First-principles data

AgZn2InSe4 (I-4, #82), ion: Ag, by: vacancy, directions: 1 by a learned potential (on structures that it relaxed and DFT didn't) -> migration barrier for Ag by vacancies along the easiest path, by a learned potential 1.64 eV